First-principles data

Mg3BN3 (P4/mmm), neutral B vacancy, 56-atom cell, from the pure elements
functional: GGA-PBEsol
E_form: 5.1 eV

HfSn2Pt2S10 (P3m1), neutral S-on-Pt antisite (site 2 of 2), 45-atom cell, from the pure elements
functional: vdW-DF3-opt2
E_form: 2.3 eV

Ag4Al3 (Immm), neutral Ag monovacancy (next to 6 Ag and 6 Al), Ag-rich limit, 35-atom supercell
functional: r²SCAN+D4
remark: doubtful: it includes the strain energy of another functional's geometry
E_form: 0.9 eV

Li3BaNb4O12 (Im-3), neutral O interstitial, 40-atom cell, from the pure elements
functional: r²SCAN
E_form: -1.1 eV

AgSn2GeAs4 (I-42m), neutral Ag vacancy, 32-atom cell, from the pure elements
functional: r²SCAN+rVV10
remark: doubtful: it includes the strain energy of another functional's geometry
E_form: -0.2 eV

C3Hf2Zr2 (P-1), neutral C monovacancy (next to 4 Hf and 2 Zr), 28-atom cell, chemical potentials of the pure elements
functional: r²SCAN+rVV10
E_form: 2.2 eV

In4GaAl2As7 (R3m), neutral As vacancy (site 2 of 7), 42-atom cell, from the pure elements
functional: r²SCAN+D4
remark: doubtful
E_form: 3.3 eV

Pd3Ni3GeSi5 (P4mm), neutral O interstitial, 48-atom cell, from the pure elements
functional: GGA-PBEsol
E_form: 0.6 eV